First-principles data

Ru2CoNi2Al3 in R3m, (11-20) facet, 8.2 Å thin film by BLYP (remark: doubtful: it includes the strain energy of another functional's geometry) -> E_surf 1.50 J m⁻²
ordered Hf0.8Zr0.2S1.6Te0.4 in P3m1, Zr_Hf (q = 0) center (site 4 of 4), 45-atom cell, chemical potentials of the pure elements by r2SCAN+D3(BJ) -> defect formation enthalpy ΔHf -0.11 eV
Nb2Cu3Al in P6_3/mmc, Cu_Al (q = 0) center, 36-atom cell, chemical potentials of the pure elements by DFT (PBEsol) -> defect formation enthalpy ΔHf 1.17 eV
Y3Zn in P4/mmm, neutral Y vacancy (4-fold site), 32-atom cell by r2SCAN meta-GGA -> mean radial displacement of the defect's first coordination shell (positive outward) -0.026 Å, maximum host-atom displacement 0.085 Å
Mg2LaY2 in Cmcm by r2SCAN meta-GGA -> E_f -0.08 eV per atom
UNi2 in P6_3/mmc by DFT (PBEsol) (remark: doubtful) -> magnetization M 0.41 Bohr magnetons per atom; vs measured: saturation moment per atom = 0.0433 μB (hexagonal Laves)
MgPbS2 in C2/m, (100) surface, 14.0 Å film by HSE06 hybrid DFT -> calculated energy band gap 1.81 eV
ordered BaSe0.4S0.4Te0.2 in Immm by r2SCAN meta-GGA -> E_f -2.32 eV per atom
ordered Sr0.25Ca0.75Mg in P4/mmm, Ca_Sr (q = 0) center, periodic cell with 32 atoms by DFT (PBEsol) -> electronic density of states near the Fermi level (within about 0.4 eV) 0.857 states/eV per atom
MoAl in P4/nmm, (100) surface, 6.4 Å film by r2SCAN meta-GGA -> vacuum work function 3.98 eV
Ba4La3YTe8 in R-3m, V_Te (q = 0) center (next to 3 Ba and 3 La), periodic cell with 32 atoms by DFT (PBEsol) -> electronic density of states near the Fermi level (within about 0.4 eV) 0.597 states/eV per atom
La2CrGa6 in Fm-3m, (110) facet, 6.3 Å thin film by PBEsol+DMFT (remark: not the ground state) -> maximum long-time d-shell magnetic moment in the paramagnetic phase 4.438 Bohr magnetons, maximum short-time (τ = 0) d-shell moment 4.511 Bohr magnetons